First-principles data

ordered WS₀.₇₅Se₁.₂₅ (space group Cm, monoclinic) was studied in DFT (LDA), where its theoretical minimum vertical band gap equals 1.329 eV.